Calculated properties

formula, symmetry, theory, remark, longitudinal speed of sound in a polycrystal [km/s], transverse speed of sound in a polycrystal [km/s], elastic Debye temperature [K]
Pd4Mn3, C2/m, r²SCAN, not the ground state, 4.582, 2.200, 297.1
FeCrSi2, Fm-3m, PET-OMat-S (machine-learned potential), -, 6.474, 2.897, 434.1